Calculated properties

B1 NpAs was studied in DFT (r2SCAN), where its plasma frequency equals 1.73 eV, its rms electron group velocity at E$_{F}$ equals 4.74 ×10⁵ m/s, its resistivity–mean free path product (ρλ) equals 79.3 ×10⁻¹⁶ Ω m² and its spin polarization P of the electric current equals -7 %.
ZnCaSr (I4mm, #107) was studied in DFT (r2SCAN), where its plasma frequency equals 3.72 eV, its rms electron group velocity at E$_{F}$ equals 5.34 ×10⁵ m/s, its resistivity–mean free path product (ρλ) equals 22.1 ×10⁻¹⁶ Ω m², its lowest plasma frequency ω$_{p}$ equals 3.56 eV, its highest plasma frequency ω$_{p}$ in any direction equals 3.80 eV and its best-axis ρλ equals 20.4 ×10⁻¹⁶ Ω m².
Within DFT (r2SCAN), Zn$_{3}$Pt$_{2}$Ba$_{4}$ (C2/m, #12) is found to have a plasma frequency of 2.01 eV, an rms electron group velocity at E$_{F}$ of 2.80 ×10⁵ m/s, a resistivity–mean free path product (ρλ) of 36.5 ×10⁻¹⁶ Ω m², a lowest plasma frequency ω$_{p}$ of 1.36 eV, a highest plasma frequency ω$_{p}$ in any direction of 2.52 eV and a best-axis ρλ of 25.3 ×10⁻¹⁶ Ω m².
AgMgCa$_{6}$ (I4/mmm, #139) was studied in DFT (r2SCAN), where its plasma frequency equals 3.26 eV, its rms electron group velocity at E$_{F}$ equals 4.48 ×10⁵ m/s, its resistivity–mean free path product (ρλ) equals 23.4 ×10⁻¹⁶ Ω m², its lowest plasma frequency ω$_{p}$ equals 2.11 eV, its highest plasma frequency ω$_{p}$ in any direction equals 3.70 eV and its best-axis ρλ equals 18.9 ×10⁻¹⁶ Ω m².
Sr2As (Fm-3m) was studied in r2SCAN+rVV10, where its plasma frequency equals 1.04 eV, its rms electron group velocity at E$_{F}$ equals 2.19 ×10⁵ m/s and its resistivity–mean free path product (ρλ) equals 119 ×10⁻¹⁶ Ω m².
Within r2SCAN+rVV10, Ga$_{2}$Ba$_{4}$O (P2$_{1}$/m, #11) is found to have a plasma frequency of 1.25 eV, an rms electron group velocity at E$_{F}$ of 1.78 ×10⁵ m/s, a resistivity–mean free path product (ρλ) of 60.1 ×10⁻¹⁶ Ω m², a lowest plasma frequency ω$_{p}$ of 1.18 eV, a highest plasma frequency ω$_{p}$ in any direction of 1.35 eV and a best-axis ρλ of 51.6 ×10⁻¹⁶ Ω m².
SrLaBi (P4/nmm) was studied in r2SCAN+rVV10, where its plasma frequency equals 2.31 eV, its rms electron group velocity at E$_{F}$ equals 3.70 ×10⁵ m/s and its spin polarization P of the electric current equals -79 %.
Within DFT (r2SCAN), Ba2Ag (Pnma) is found to have a plasma frequency of 1.78 eV, an rms electron group velocity at E$_{F}$ of 2.65 ×10⁵ m/s, a resistivity–mean free path product (ρλ) of 44.3 ×10⁻¹⁶ Ω m², a lowest plasma frequency ω$_{p}$ of 1.65 eV, a highest plasma frequency ω$_{p}$ in any direction of 1.95 eV and a best-axis ρλ of 39.5 ×10⁻¹⁶ Ω m².
Ba2Ca3Mg2 (Cmmm) was studied in DFT (r2SCAN), where its plasma frequency equals 2.45 eV, its rms electron group velocity at E$_{F}$ equals 3.07 ×10⁵ m/s, its resistivity–mean free path product (ρλ) equals 29.4 ×10⁻¹⁶ Ω m², its lowest plasma frequency ω$_{p}$ equals 0.93 eV, its highest plasma frequency ω$_{p}$ in any direction equals 3.03 eV and its best-axis ρλ equals 20.3 ×10⁻¹⁶ Ω m².
ZnRhMg$_{6}$Ba$_{2}$ (R$\bar{3}$m, #166) was studied in DFT (r2SCAN), where its plasma frequency equals 2.65 eV, its rms electron group velocity at E$_{F}$ equals 3.71 ×10⁵ m/s, its resistivity–mean free path product (ρλ) equals 27.7 ×10⁻¹⁶ Ω m², its lowest plasma frequency ω$_{p}$ equals 2.51 eV, its highest plasma frequency ω$_{p}$ in any direction equals 2.90 eV and its best-axis ρλ equals 23.9 ×10⁻¹⁶ Ω m².
Within r2SCAN+U, W$_{4}$BiO$_{12}$ (Fmmm, #69) is found to have a plasma frequency of 2.88 eV, an rms electron group velocity at E$_{F}$ of 6.18 ×10⁵ m/s, a resistivity–mean free path product (ρλ) of 39.2 ×10⁻¹⁶ Ω m², a lowest plasma frequency ω$_{p}$ of 2.23 eV, a highest plasma frequency ω$_{p}$ in any direction of 3.85 eV and a best-axis ρλ of 23.3 ×10⁻¹⁶ Ω m².
Within r2SCAN+rVV10, Ba6Pd2Ge (Fmmm) is found to have a plasma frequency of 0.99 eV, an rms electron group velocity at E$_{F}$ of 2.24 ×10⁵ m/s, a resistivity–mean free path product (ρλ) of 119 ×10⁻¹⁶ Ω m², a lowest plasma frequency ω$_{p}$ of 0.76 eV, a highest plasma frequency ω$_{p}$ in any direction of 1.16 eV and a best-axis ρλ of 89.1 ×10⁻¹⁶ Ω m².
RuLa$_{2}$Ca (C2/m, #12) was studied in DFT (r2SCAN), where its plasma frequency equals 1.76 eV, its rms electron group velocity at E$_{F}$ equals 2.48 ×10⁵ m/s, its resistivity–mean free path product (ρλ) equals 42.7 ×10⁻¹⁶ Ω m², its lowest plasma frequency ω$_{p}$ equals 1.60 eV, its highest plasma frequency ω$_{p}$ in any direction equals 1.85 eV and its best-axis ρλ equals 39.5 ×10⁻¹⁶ Ω m².
La$_{6}$GeP$_{4}$ (Cmcm, #63) was studied in r2SCAN+rVV10, where its plasma frequency equals 1.82 eV, its rms electron group velocity at E$_{F}$ equals 3.46 ×10⁵ m/s, its resistivity–mean free path product (ρλ) equals 56.9 ×10⁻¹⁶ Ω m², its lowest plasma frequency ω$_{p}$ equals 0.31 eV, its highest plasma frequency ω$_{p}$ in any direction equals 2.33 eV and its best-axis ρλ equals 33.5 ×10⁻¹⁶ Ω m².
IrBa$_{6}$N (C2/m, #12) was studied in r2SCAN+rVV10, where its plasma frequency equals 1.22 eV, its rms electron group velocity at E$_{F}$ equals 2.14 ×10⁵ m/s, its resistivity–mean free path product (ρλ) equals 75.9 ×10⁻¹⁶ Ω m², its lowest plasma frequency ω$_{p}$ equals 0.84 eV, its highest plasma frequency ω$_{p}$ in any direction equals 1.51 eV and its best-axis ρλ equals 53.3 ×10⁻¹⁶ Ω m².
AlCu$_{3}$Y$_{4}$ (Pmm2, #25) was studied in DFT (r2SCAN), where its plasma frequency equals 2.73 eV, its rms electron group velocity at E$_{F}$ equals 2.89 ×10⁵ m/s, its resistivity–mean free path product (ρλ) equals 20.8 ×10⁻¹⁶ Ω m², its lowest plasma frequency ω$_{p}$ equals 1.71 eV, its highest plasma frequency ω$_{p}$ in any direction equals 3.63 eV and its best-axis ρλ equals 12.7 ×10⁻¹⁶ Ω m².
Within DFT (r2SCAN), Rh$_{2}$La$_{3}$ (R$\bar{3}$, #148) is found to have a plasma frequency of 1.97 eV, an rms electron group velocity at E$_{F}$ of 2.51 ×10⁵ m/s, a resistivity–mean free path product (ρλ) of 34.5 ×10⁻¹⁶ Ω m², a lowest plasma frequency ω$_{p}$ of 1.85 eV, a highest plasma frequency ω$_{p}$ in any direction of 2.18 eV and a best-axis ρλ of 27.9 ×10⁻¹⁶ Ω m².
Within DFT (r2SCAN), BiHf$_{2}$ (I4/mmm, #139) is found to have a plasma frequency of 3.18 eV, an rms electron group velocity at E$_{F}$ of 3.86 ×10⁵ m/s, a resistivity–mean free path product (ρλ) of 20.8 ×10⁻¹⁶ Ω m², a lowest plasma frequency ω$_{p}$ of 2.91 eV, a highest plasma frequency ω$_{p}$ in any direction of 3.66 eV and a best-axis ρλ of 17.0 ×10⁻¹⁶ Ω m².
Y$_{4}$C$_{2}$P (Cmcm, #63) was studied in DFT (r2SCAN), where its plasma frequency equals 0.77 eV, its rms electron group velocity at E$_{F}$ equals 1.89 ×10⁵ m/s, its resistivity–mean free path product (ρλ) equals 179 ×10⁻¹⁶ Ω m², its lowest plasma frequency ω$_{p}$ equals 0.24 eV, its highest plasma frequency ω$_{p}$ in any direction equals 0.95 eV and its best-axis ρλ equals 121 ×10⁻¹⁶ Ω m².
Sr6GaAl (I4/mmm) was studied in DFT (r2SCAN), where its plasma frequency equals 2.46 eV, its rms electron group velocity at E$_{F}$ equals 5.46 ×10⁵ m/s, its resistivity–mean free path product (ρλ) equals 48.5 ×10⁻¹⁶ Ω m², its lowest plasma frequency ω$_{p}$ equals 0.54 eV, its highest plasma frequency ω$_{p}$ in any direction equals 2.99 eV and its best-axis ρλ equals 33.4 ×10⁻¹⁶ Ω m².
Within DFT (r2SCAN), Cu$_{3}$PdLa$_{3}$ (Imm2, #44) is found to have a plasma frequency of 2.85 eV, an rms electron group velocity at E$_{F}$ of 3.21 ×10⁵ m/s, a resistivity–mean free path product (ρλ) of 21.4 ×10⁻¹⁶ Ω m², a lowest plasma frequency ω$_{p}$ of 1.82 eV, a highest plasma frequency ω$_{p}$ in any direction of 3.57 eV and a best-axis ρλ of 15.4 ×10⁻¹⁶ Ω m².